Simulation summary

* orthorhombic PtRh₂V (Ama2), (100) surface, 6.5 Å film: MS1 calculated band gap 0.00 eV
* tetragonal ZnCu₄La₅ (P4/mmm), (110) surface, 5.1 Å film: r²SCAN+D4 density of states within about 0.2 eV of the Fermi level 1.188 states/eV per atom
* rhombohedral SnIn₂MnO₆ (R3): DFT (r2SCAN) density of states within about 0.4 eV of the Fermi level 0.175 states/eV per atom, spin polarisation near the Fermi level 99.12 %, largest spin moment on one atom 4.332 μB
* tetragonal Al₅CuNi₄ (P4/mmm), (110) surface, 8.2 Å film: HSE12 calculated band gap 0.00 eV